At the HSE06 hybrid DFT level, NaHgPbAs (F-43m) shows a calculated band gap with SOC of 0.00 eV. According to r2SCAN meta-GGA, Ge2 Pd3 Pt3 (Pmmm) has a calculated band gap with SOC of 0.00 eV. At the HSE06 hybrid DFT level, As4 Hf2 Ni4 Zr1 (Pm) shows a calculated band gap with SOC of 0.00 eV. According to r2SCAN meta-GGA, Ga1 Ni14 Sb1 (P4/mmm) has a calculated band gap with SOC of 0.00 eV. At the r2SCAN meta-GGA level, Hf1 Ru4 Sc3 (R-3m) shows a calculated band gap with SOC of 0.00 eV. At the r2SCAN meta-GGA level, Ge1 Ir2 La4 (I-42d) shows a calculated band gap with SOC of 0.00 eV. According to r2SCAN+rVV10, K4 Pu1 Se8 Y3 (R-3m) has a calculated band gap with SOC of 0.82 eV. At the r2SCAN meta-GGA level, Co1 Hf1 Nb1 Si2 (C2/m) shows a calculated band gap with SOC of 0.00 eV. At the r2SCAN meta-GGA level, P1 Rh2 Sn1 (P21/c) shows a calculated band gap with SOC of 0.00 eV. At the r2SCAN meta-GGA level, Mo4GaSnC2 (P-6m2) shows a calculated band gap with SOC of 0.00 eV. At the r2SCAN meta-GGA level, Mg3Ir2Ga7 (C2/c) shows a calculated band gap with SOC of 0.00 eV. At the HSE06 hybrid DFT level, Rb2Hg2SnI4 (I4/mmm) shows a calculated band gap with SOC of 0.00 eV. According to HSE06 hybrid DFT, Sc2 Sn1 Te1 (I41/amd) has a calculated band gap with SOC of 0.00 eV. According to r2SCAN+rVV10, Bi1 La1 Sn1 (Cmcm) has a calculated band gap with SOC of 0.00 eV. According to r2SCAN meta-GGA, CrPt6Zn (P4/mmm) has a calculated band gap with SOC of 0.00 eV. According to r2SCAN meta-GGA, Fe3 Sn1 (Pmmn) has a calculated band gap with SOC of 0.00 eV. At the HSE06 hybrid DFT level, Ag1 Sb1 Sr2 (Amm2) shows a calculated band gap with SOC of 0.00 eV. According to r2SCAN+rVV10, Ba2 Cr1 Te7 Th1 (Pnma) has a calculated band gap with SOC of 0.00 eV. According to r2SCAN meta-GGA, Ta4 W1 (I4/m) has a calculated band gap with SOC of 0.00 eV. At the r2SCAN meta-GGA level, Au3 Pt3 Zr2 (R32) shows a calculated band gap with SOC of 0.00 eV. At the r2SCAN meta-GGA level, Eu1 K2 O7 Ta2 (I4/mmm) shows a calculated band gap with SOC of 0.00 eV. At the HSE06 hybrid DFT level, As3 Sb1 (Pmm2) shows a calculated band gap with SOC of 0.00 eV. According to HSE06 hybrid DFT, La6BiSb2As3 (C2/m) has a calculated band gap with SOC of 0.00 eV. At the r2SCAN meta-GGA level, Pt3ZnSi5 (C2/c) shows a calculated band gap with SOC of 0.00 eV.